First-principles data

A neutral Sn-on-Mg antisite in Mg2RuSn (P63/mmc) (32-atom cell, from the pure elements) was studied in PET-OMAD-S (machine-learned potential), where its formation enthalpy equals -0.38 eV.